Calculated properties

Task: estimate the GGA-PBE result for RuNi (P4/mmm).
Answer: D(E) averaged from about 0.2 eV below to about 0.2 eV above EF 1.377 states/eV per atom and Fermi-surface average of vF 3.730 10⁵ m/s

Task: estimate the LDA result for PdCoOSe (R3m).
Answer: D(E) averaged from about 0.2 eV below to about 0.2 eV above EF 0.702 states/eV per atom and Fermi-surface average of vF 2.009 10⁵ m/s

Task: estimate the GGA-PBEsol result for Cr₂MnTe₄ (C2/m).
Answer: D(E) averaged from about 0.2 eV below to about 0.2 eV above EF 0.518 states/eV per atom, spin polarisation in the vicinity of the Fermi level 51.03 % and largest single-site spin moment (m_max) 3.630 μB

Q: What does revPBE+SOC give for GaLi₂PTe (P4/mmm)?
A: The D(E) averaged from about 0.2 eV below to about 0.2 eV above EF is 0.239 states/eV per atom.

Q: What does r²SCAN give for Mo₂Hf (Fd3̄m) (+1% uniaxial strain along [110])?
A: The D(E) averaged from about 0.2 eV below to about 0.2 eV above EF is 0.490 states/eV per atom, the E_strain is 1.093 meV per atom and the σ_uniaxial (tensile > 0) is 2.006 GPa.

Task: estimate the GGA-PBEsol result for NbWMoSi6 (Imm2) (at 2 GPa).
Answer: D(E) averaged from about 0.2 eV below to about 0.2 eV above EF 0.250 states/eV per atom

Task: estimate the AM05 result for Mn₂ThSi₂ (I4/mmm) (remark: not the ground state).
Answer: D(E) averaged from about 0.2 eV below to about 0.2 eV above EF 0.684 states/eV per atom, spin polarisation in the vicinity of the Fermi level -18.31 % and largest single-site spin moment (m_max) 1.757 μB
When it is measured, the ordered moment is 1.75 μB (tetragonal, for Mn).

Q: What does GGA-PBEsol give for a sheet of Cr3Te4?
A: The D(E) averaged from about 0.2 eV below to about 0.2 eV above EF is 0.502 states/eV per atom, the spin polarisation in the vicinity of the Fermi level is 93.39 % and the largest single-site spin moment (m_max) is 3.512 μB.

Task: estimate the GGA-PBEsol result for SbSe₃ (P4/mmm).
Answer: D(E) averaged from about 0.2 eV below to about 0.2 eV above EF 0.557 states/eV per atom

Task: estimate the RPBE result for Al₂Co (I4/mmm).
Answer: D(E) averaged from about 0.2 eV below to about 0.2 eV above EF 0.520 states/eV per atom, Fermi-surface average of vF 3.034 10⁵ m/s, Hill-averaged shear modulus GH 64.43 GPa, aggregate Young's modulus Y (VRH) 168.1 GPa and VRH Poisson's ratio 0.305

Q: What does GGA-PBEsol give for ZnTi₃ (Pmm2) (+1.5% biaxial strain in the (001) plane, other dimensions held)?
A: The D(E) averaged from about 0.2 eV below to about 0.2 eV above EF is 1.067 states/eV per atom, the Fermi-surface average of vF is 1.446 10⁵ m/s, the E_strain is 3.886 meV per atom and the half-trace of the in-plane stress tensor (compression negative) is 3.787 GPa.

Q: What does GGA-PBEsol give for FePtPd2 (Fm-3m)?
A: The D(E) averaged from about 0.2 eV below to about 0.2 eV above EF is 0.824 states/eV per atom, the Fermi-surface average of vF is 2.966 10⁵ m/s, the spin polarisation in the vicinity of the Fermi level is -20.55 % and the largest single-site spin moment (m_max) is 3.172 μB.

Q: What does TPSS give for PbNi2O3 (Cmmm) (at 6 GPa)?
A: The D(E) averaged from about 0.2 eV below to about 0.2 eV above EF is 0.505 states/eV per atom, the spin polarisation in the vicinity of the Fermi level is -43.05 % and the largest single-site spin moment (m_max) is 0.477 μB.

Q: What does LDA give for B2 ScMg (Pm3̄m)?
A: The D(E) averaged from about 0.2 eV below to about 0.2 eV above EF is 1.287 states/eV per atom and the Fermi-surface average of vF is 2.915 10⁵ m/s.

Task: estimate the LDA (VWN) result for SnReSe₄ (P6̄m2).
Answer: D(E) averaged from about 0.2 eV below to about 0.2 eV above EF 0.568 states/eV per atom

Task: estimate the GGA-PBE result for stannous telluride (SnTe) (Fm3̄m) (on the lattice of GeTe) (remark: doubtful).
Answer: D(E) averaged from about 0.2 eV below to about 0.2 eV above EF 0.112 states/eV per atom

Q: What does LAK give for Li2BiNbS6 (R3)?
A: The D(E) averaged from about 0.2 eV below to about 0.2 eV above EF is 0.537 states/eV per atom.

Task: estimate the PBE+SOC result for palladium (Pd) (Fm3̄m).
Answer: D(E) averaged from about 0.2 eV below to about 0.2 eV above EF 2.044 states/eV per atom, Fermi-surface average of vF 2.918 10⁵ m/s, unscreened plasma energy averaged over polarisation directions 7.174 eV and directionally averaged resistivity–mean free path product 4.276 10⁻¹⁶ Ω m²
In experiments on it, the plasma energy is 6.5 eV (crystalline, Drude fit).

Q: What does GGA-PBEsol give for Mo₃W₄ (Fmmm) (+1% biaxial strain in the (001) plane, other dimensions held)?
A: The D(E) averaged from about 0.2 eV below to about 0.2 eV above EF is 0.536 states/eV per atom, the E_strain is 6.346 meV per atom and the half-trace of the in-plane stress tensor (compression negative) is 6.681 GPa.

Task: estimate the GGA-PBE result for Ti₂Zr₂HfN₅ (I4/mmm) (+2.4% biaxial strain in the (110) plane).
Answer: D(E) averaged from about 0.2 eV below to about 0.2 eV above EF 0.425 states/eV per atom, E_strain 21.38 meV per atom and half-trace of the in-plane stress tensor (compression negative) 12.18 GPa

Q: What does GGA-PBEsol give for Li₃IrN (Pm3̄m)?
A: The D(E) averaged from about 0.2 eV below to about 0.2 eV above EF is 0.853 states/eV per atom, the spin polarisation in the vicinity of the Fermi level is -52.51 % and the largest single-site spin moment (m_max) is 0.945 μB.

Q: What does r²SCAN+rVV10 give for Ga₂Se₂Te (R3̄m)?
A: The D(E) averaged from about 0.2 eV below to about 0.2 eV above EF is 0.267 states/eV per atom.

Q: What does GGA-PBE give for Ni₂CoPtSi₄ (Pm) (on the lattice of PtPdNi2Si4)?
A: The D(E) averaged from about 0.2 eV below to about 0.2 eV above EF is 0.301 states/eV per atom.

Task: estimate the LDA result for CoFeCeP₂ (I4̄m2).
Answer: D(E) averaged from about 0.2 eV below to about 0.2 eV above EF 1.195 states/eV per atom